The reaction Zr(C2H5)2* + 2 F* → Zr vacancy + ZrF2(C2H5)2(g) at a top Zr atom (originally bonded to 6 F) on amorphous ZrF4 (1.39 nm² cell) was studied in RPBE//r2SCAN+rVV10 (remark: not checked against measurements; one site of one small amorphous model), where its desorption energy of the etch product equals 1.39 eV.
The reaction Al(N2H4)* + 3 F* → Al vacancy + AlF3(N2H4)(g) at a top Al atom (originally bonded to 3 F and 3 O) on fluorinated alpha-Al2O3(0001), 10.2 F/nm² (rebuilt surface, 1.37 nm² simulation cell) was studied in r2SCAN+rVV10 (remark: not checked against measurements; the surface has many rebuilt forms, and lower ones may exist), where its desorption energy of the etch product equals 5.60 eV.